1. Cs6OCl4 in No. 167: GGA-PBE calculated band-gap energy 1.99 eV
2. Ta4ZrC5 in No. 166, under biaxial strain of -1% in the (0001) plane: GGA-PBE average volume per atom 11.4 A^3/atom
3. GaAlN2 in P3m1: LDA average volume per atom 10.7 A^3/atom
4. AlGa2As2P in No. 119: PET-MAD-S 1.6 (machine-learned potential) (remark: without LO-TO splitting) highest-frequency Γ mode without LO–TO splitting 386 cm⁻¹
5. SnZnNb6 in No. 200: GGA-PBE density ρ 8.494 g cm⁻³, mean distance to the closest neighbouring atom 2.673 angstrom, length of lattice vector a 5.253 angstrom, average nearest-neighbor distance at the 12-coordinate Zn site 2.927 angstrom
6. Ta3NaO8 in No. 59, uniaxial strain ∥ [010]: +2.4%: GGA-PBEsol (remark: doubtful) harmonic average of the effective mass of holes over crystal directions 2.551 m₀
7. WTi3O8 in C2/m, +2% biaxial strain in the (001) plane, other dimensions held: r²SCAN mean distance to the closest neighbouring atom 1.988 angstrom, minimum distance from W to its nearest neighbors 1.979 angstrom, longest center-to-vertex distance in the W coordination polyhedron 2.008 angstrom
8. PtSi in F-43m: LDA (VWN) calculated band-gap energy 0.00 eV [measured: PtSi (B31, Pnma): band gap = 0 eV (a metal, no gap)]
9. Zr2TiN3 in C2/m, -2.4% uniaxial strain along [010]: GGA-PBE longest center-to-vertex distance in the N coordination polyhedron 2.309 angstrom, mean transverse normal strain 0.628 %
10. Ta2YLaO8 in No. 5, under biaxial strain of -0.8% in the (100) plane: SevenNet-l3i5 (machine-learned potential) strain energy Es 1.246 meV atom⁻¹, ⟨σ∥⟩ (tension positive) -1.900 GPa
11. ordered GaSe0.25S0.75 in No. 156, under biaxial strain of +1.2% in the (0001) plane: PBE+D3(BJ) harmonic average of the effective mass of holes over crystal directions 0.319 m₀, strain energy Es 2.249 meV atom⁻¹, ⟨σ∥⟩ (tension positive) 1.457 GPa
12. ZnSiN2 in No. 160: mBJ harmonic average of the effective mass of holes over crystal directions 0.773 m₀
13. Ta in No. 229: revPBE+SOC DOS near EF (about ±0.2 eV) 1.353 states/eV per atom, ⟨vF⟩ 5.934 10⁵ m/s
14. SnS2 in P6222: HSE06 calculated band-gap energy 1.80 eV [measured: SnS2 (hexagonal, P-3m1): band gap = 2.3 eV]
15. ordered Si0.25Ge0.75 in No. 115, under biaxial strain of -3% in the (001) plane: GGA-PBE (remark: doubtful: it includes the strain energy of another functional's geometry) strain energy Es 42.36 meV atom⁻¹
16. ordered Ge0.25Si0.75O2 in No. 71, under biaxial strain of -0.75% in the (001) plane: GGA-PBEsol longest center-to-vertex distance in the Ge coordination polyhedron 1.885 angstrom, lattice strain perpendicular to the (001) planes 0.231 %